Computed values

With r2SCAN, we obtain for Sc3NbAl8 (R3m) a zz component of the Nb electric-field-gradient tensor in its principal axis system of 0.27 ×10²¹ V/m², a Nb-site field-gradient asymmetry parameter of 0.00, a magnitude of CQ(Nb) of 2.09 MHz and a highest ν_NQR(Nb) of 0.349 MHz.
With r²SCAN shifted to the HSE06 gap, we obtain for orthorhombic lead mercury neptunium oxide (Pb2HgNpO8) (Cmmm, #65) an index of refraction along a at a wavelength of 589 nm of 2.96, a refractive index along the b axis at 589 nm of 2.45 and a refractive index nc at 589 nm of 2.67.
Calculations on monoclinic manganese platinum sulfide (MnPtS4) (C2/m, #12) with r²SCAN+rVV10 yield a bulk-to-shear modulus ratio of 1.54, a longitudinal acoustic velocity of 3.72 km s⁻¹, a speed of sound (transverse waves) of 2.19 km s⁻¹, an average speed of sound of 2.43 km s⁻¹, a Debye temperature TD of 272 K and a minimum lattice contribution to the thermal conductivity of 0.64 W/mK.
With r2SCAN, we obtain for NaAg(CO3)2 (R-3) an average QTAIM atomic volume of Na of 8.1 Å^3, an average QTAIM atomic volume of Ag of 13.7 Å^3, an average QTAIM atomic volume of C of 3.1 Å^3 and an average QTAIM atomic volume of O of 14.1 Å^3.
With r²SCAN+U+rVV10, we obtain for monoclinic bismuth copper chloride (BiCu2Cl6) (C2, #5) a centre of gravity of the occupied Cl 3p states with respect to the top of the valence band of -2.57 eV.
With r2SCAN, we obtain for Ba2Au3Zn6 (P-62m) a V/N of 22.1 A^3/atom.
With r2SCAN, we obtain for orthorhombic magnesium zirconium germanide (MgZrGe) (Pnma, #62) a L* value of 74, a CIE a* of 2, a CIELAB b* of -1 and a CIELAB chroma C* of 2.
Calculations on trigonal potassium indium bromide (KInBr3) (P-3, #147) with r²SCAN+rVV10 yield a stiffness matrix element C15 of -1.8 GPa.
Calculations on monoclinic strontium bismuth oxide (Sr4Bi2O) (P2_1/m, #11) with r²SCAN+rVV10 yield a V/N of 33.9 A^3/atom.
With r2SCAN, we obtain for orthorhombic calcium cobalt iridium boride (Ca2Co2Ir3B4) (Fmmm, #69) a Drude plasma frequency of 3.26 eV, a square root of the mean-square Fermi velocity of 3.36 ×10⁵ m/s, a ρ·λ of 17.4 ×10⁻¹⁶ Ω m², a lowest free-carrier plasma energy of 3.04 eV, a largest intraband plasma frequency of 3.58 eV and a ρ0λ along the best axis of 15.1 ×10⁻¹⁶ Ω m².
With r2SCAN, we obtain for orthorhombic nickel indium silicide (Ni4InSi) (Pmc2_1, #26) a real part of the dielectric function at 633 nm of -5.1 and a dielectric loss factor ε″ at 633 nm wavelength of 17.
Calculations on orthorhombic Ti4RhPd intermetallic (Cmmm, #65) with r2SCAN yield a reflectance at 450 nm of 56 %, a reflectance at 550 nm of 62 %, a reflectance at 633 nm of 62 % and a reflectance at 650 nm of 61 %.
Calculations on orthorhombic Ir2Zn5Ga intermetallic (Immm, #71) with r2SCAN yield a bandwidth of hyperbolic dispersion of 0.00 eV and an average interband contribution to Im(ε) in the 800–2500 nm range of 28.
With r²SCAN+U shifted to the HSE06 gap, we obtain for monoclinic calcium manganese oxide (CaMn4O6) (P2_1, #4) a zero-frequency electronic refractive index of 2.24, an ε∞ of 5.03, a 589 nm refractive index of 2.59, a static electronic birefringence of 0.475, a birefringence at 589 nm of 1.002 and a photon energy hν at the 1 per micron onset of direct absorption of 2.21 eV.
With r2SCAN, we obtain for hexagonal NiRh3Ir3 intermetallic (P6_3/m, #176) an average Bader charge of Ni of 0.32 e, an average Bader charge of Rh of 0.04 e and an average Bader charge of Ir of -0.14 e.
Calculations on triclinic C25H35NO4 (P1, #1) with r²SCAN+rVV10 yield a stiffness matrix element C44 of 4.0 GPa, a stiffness matrix element C55 of 6.6 GPa, a stiffness matrix element C66 of 5.8 GPa, a stiffness matrix element C14 of 0.2 GPa, a stiffness matrix element C15 of -2.0 GPa and a stiffness matrix element C16 of -0.1 GPa.
Calculations on monoclinic rhodium bismuth phosphide (RhBiP) (P2_1/c, #14) with r2SCAN yield a real part of the dielectric function at 633 nm of 19 and a dielectric loss factor ε″ at 633 nm wavelength of 23.
With r2SCAN, we obtain for tetragonal NiRh2Ir intermetallic (I4/mmm, #139) a size of the spin moment per nickel atom with spin-orbit interaction included of 0.62 μB.
With r2SCAN, we obtain for orthorhombic strontium orthostannate (Cmce, #64) an average Bader charge of Sr of 1.60 e, an average Bader charge of Sn of 2.55 e and an average Bader charge of O of -1.44 e.
Calculations on orthorhombic calcium tin germanide (CaSnGe) (Cmcm, #63) with r2SCAN yield an unscreened Drude plasma energy of 5.29 eV, a minimum unscreened plasma energy over polarizations of 3.90 eV, a lowest-energy plasmon of 13.15 eV, a LSPR quality factor −ε′/ε″ (λ = 633 nm) of 0.56, a fraction of incident sunlight absorbed by an opaque specimen of 35 % and a light transmittance τv of a 10 nm layer of 30 %.
Calculations on Y2MgIr4Ga3 (P-4m2) with r2SCAN yield an average QTAIM atomic volume of Y of 15.4 Å^3, an average QTAIM atomic volume of Mg of 5.6 Å^3, an average QTAIM atomic volume of Ir of 25.9 Å^3 and an average QTAIM atomic volume of Ga of 13.9 Å^3.
With r2SCAN, we obtain for MgMnCrS4 (C2/c) a stiffness matrix element C44 of 43.2 GPa, a stiffness matrix element C55 of 39.6 GPa, a stiffness matrix element C66 of 41.9 GPa, a stiffness matrix element C15 of -1.5 GPa, a stiffness matrix element C25 of 3.2 GPa and a stiffness matrix element C35 of -2.0 GPa.
With r2SCAN, we obtain for Sc2C (Cmcm) (remark: elastically unstable) a mass per unit volume of 3.10 g/cm^3.
Calculations on rhombohedral Ag6Ga intermetallic (R-3m, #166) with r2SCAN yield a ρλ along the worst axis of 10.9 ×10⁻¹⁶ Ω m².
With r²SCAN+rVV10, we obtain for triclinic C17H14O6 (P-1, #2) a C 2p electron count per atom (filled states) of 2.6, a centre of gravity of the occupied C 2p states with respect to the top of the valence band of -5.47 eV, a H 1s electron count per atom (filled states) of 0.6, a centre of gravity of the occupied H 1s states with respect to the top of the valence band of -6.12 eV, an O 2p electron count per atom (filled states) of 4.3 and a centre of gravity of the occupied O 2p states with respect to the top of the valence band of -4.93 eV.
Calculations on monoclinic sodium calcium lead oxide (Na2CaPbO4) (P2/m, #10) with r²SCAN+SOC yield a valence-band spin-splitting energy of 0.00 meV, a valence-band spin-splitting coefficient α of 0.00 eV Å, a conduction-band spin splitting of 0.00 meV and a conduction-band spin-splitting coefficient α of 0.00 eV Å.
Calculations on orthorhombic tantalum oxyphosphate (Pnma, #62) with r2SCAN yield a bulk modulus B of 162 GPa.
Calculations on cubic MgRhPdZn intermetallic (F-43m, #216) with r2SCAN yield a modulus of rigidity of 67.3 GPa, an E of 175 GPa, a Poisson coefficient of 0.30, a mass per unit volume of 8.74 g/cm^3, a bulk modulus B of 147 GPa and a universal anisotropy index A^U of 0.45.
Calculations on monoclinic PtAg3 intermetallic (C2/m, #12) with r2SCAN yield a real part of the dielectric function at 633 nm of -7.6 and a dielectric loss factor ε″ at 633 nm wavelength of 14.
With r2SCAN, we obtain for tetragonal As2Ca4N (I4/mmm, #139) a L* value of 42, a CIE a* of -4, a CIELAB b* of -18 and a CIELAB chroma C* of 18.
Calculations on monoclinic At2CsO6Rb (Pm, #6) with r²SCAN shifted to the HSE06 gap yield a zero-frequency electronic refractive index of 2.15, an ε∞ of 4.62, a 589 nm refractive index of 2.27, a static electronic birefringence of 0.114, a birefringence at 589 nm of 0.148 and an Abbe value of 11.
With r2SCAN, we obtain for TiCu3 (Pmmn) a Drude plasma frequency of 3.60 eV, a square root of the mean-square Fermi velocity of 3.13 ×10⁵ m/s, a ρ·λ of 12.6 ×10⁻¹⁶ Ω m², a lowest free-carrier plasma energy of 3.14 eV, a largest intraband plasma frequency of 4.29 eV and a ρ0λ along the best axis of 8.67 ×10⁻¹⁶ Ω m².